First-principles data

1. SiHF on MnP-type RhSi(011), Si-terminated, in the b < a < c axis setting: r2SCAN+rVV10//rev-vdW-DF2 (remark: the same calculation in rev-vdW-DF2 missed its lab check) formation energy relative to HF(g), SiH₄(g) and H₂(g) -2.33 eV
2. V_O near the a-Al₂O₃/a-In₃GaZn₂O₈ interface, 3.2 Å into the amorphous Al2O3 from interface 1, at a site bonded to 3 Al, Fermi level at the VBM of amorphous In3GaZn2O8, against O2 molecules: HSE06 hybrid DFT (remark: one site in one model; not checked against measurements) formation energy, charge state +1 2.87 eV, formation energy, charge state 0 5.55 eV
3. Al(N(CH3)2)(hfac) adsorbed on Al-terminated θ-CuAl2(001), hfac: hexafluoroacetylacetonate: rev-vdW-DF2 (remark: this method missed its lab check) formation energy (against Al(s), CH4(g), NH3(g), H2O(g), HF(g) and H2(g)) 6.89 eV
4. substitutional fluorine impurity (F_O) in amorphous In-Ga-Zn-O of composition In:Ga:Zn = 1:2:1, at an O site originally bonded to Ga at 1.82 Å, Ga at 1.85 Å, Ga at 2.09 Å, Fermi level at the conduction band minimum, against ½F2 and ½O2: HISS (remark: a learned potential made the glass; not checked against measurements; one site in one model; the ion has left its site, so it's more like an interstitial near a neutral vacancy) formation energy of the defect in the -1 charge state -0.40 eV
5. MoO(HCl)(NH)Cl₂ adsorbed on the Mo/N-terminated (001) surface of β-Mo₂N: rev-vdW-DF2 (remark: this method missed its lab check; some starts fell apart, so it may be short-lived) formation energy (reference states: Mo(s), HCl(g), NH₃(g), H₂O(g), H₂(g)) -5.55 eV
6. BNB on Ru(0001): RPBE//rev-vdW-DF2 (remark: the same calculation in rev-vdW-DF2 missed its lab check) formation energy relative to BH₃(g), NH₃(g) and H₂(g) -2.07 eV
7. Ir(cyclo[CCHCHCHCH])(C2H4)2 adsorbed on Al/Ir-terminated IrAl(110): RPBE//rev-vdW-DF2 (remark: the same calculation in rev-vdW-DF2 missed its lab check) formation energy, ΔE_form, using solid Ir, CH₄ gas and H₂ gas as references 11.77 eV
8. interstitial hydrogen near the interface between amorphous Al₂O₃ and the underlying amorphous InGa₃Zn₂O₈, 5.7 Å into the amorphous Al2O3 from interface 2, bonded to 1 O at charge +1, bonded to 2 Al at charge -1, Fermi level at the VBM of amorphous InGa3Zn2O8, against H2 molecules: r2SCAN meta-GGA (remark: one site in one model; its depth differs with its charge; not checked against measurements) formation energy, charge state -1 3.72 eV
9. CCHO adsorbed on Mo(111): r2SCAN+rVV10//rev-vdW-DF2 (remark: the same calculation in rev-vdW-DF2 missed its lab check) formation energy relative to CH₄(g), H₂O(g) and H₂(g) 1.21 eV
10. substitutional chlorine impurity (Cl_O) in amorphous In-Ga-Zn-O of composition In:Ga:Zn = 2:3:1, at an O site originally bonded to Ga at 1.83 Å, In at 2.01 Å, In at 2.33 Å, Fermi level at the conduction band minimum, against ½Cl2 and ½O2: HISS (remark: a learned potential made the glass; not checked against measurements; one site in one model) formation energy of the defect in the +1 charge state 2.82 eV
11. a-InGaZnO₄ + 1 H2O (incorporated molecularly or as 2 OH), at a site beside a void where it rests at charge 0 as two hydroxyls, with O bonded to Zn at 2.09 Å, In at 2.16 Å, In at 2.56 Å, and O bonded to In at 2.16 Å, In at 2.18 Å, Fermi level at the conduction band minimum, against water vapour: HSE06 (relaxed in HSE06) (remark: a learned potential made the glass; not checked against measurements, and a related check on crystals missed; without dispersion; one site in one model) formation energy of the defect in the 0 charge state -0.67 eV
12. Al(C₂H₅)F on the Al-terminated (100) surface of RuAl: RPBE//rev-vdW-DF2 (remark: the same calculation in rev-vdW-DF2 missed its lab check) formation energy taking Al(s), CH₄(g), HF(g) and H₂(g) as the reference states -0.11 eV